DFT results

At the HSE06 level, an added F atom (bonded to 1 Ga at 1.84 Å and 1 Al at 2.10 Å with an angle of 149°; 0.7 Å into the amorphous Al2SiO5 from the interface at the Ga face (0001) of GaN) at a Ga dangling bond (backed by three N) with added F (charge 0; 0.2 Å into the GaN from the interface at the Ga face (0001) of GaN) in a stack of Al2SiO5 on (0001)-oriented GaN (remark: one small model of the interface) shows an intrinsic-atomic-orbital (IAO) charge of F (ground state) of -0.49 e.
According to HSE06, an added F atom (bonded to 1 Ga at 1.78 Å; 0.9 Å into the amorphous SiO2 from the interface at the Ga face (0001) of GaN) at a Ga dangling bond (backed by three N) with added F (charge 0; at the interface at the Ga face (0001) of GaN) in a stack of SiO2 on the polar planes of GaN (remark: one small model of the interface) has an intrinsic-atomic-orbital (IAO) charge of F (ground state) of -0.54 e.
According to HSE06, an added F atom (bonded to 1 Al at 1.76 Å and 1 In at 2.34 Å with an angle of 121°; 0.7 Å into the amorphous InGaZnO4 from the interface) at an O vacancy with added H and F (charge +2; 0.6 Å into the amorphous InGaZnO4 from the interface) in a stack of a-Al2O3 on a-InGaZnO4 (remark: one small model of the interface; includes a wider rearrangement of the stack; an unsure alignment) has an intrinsic-atomic-orbital (IAO) charge of F (ground state) of -0.52 e.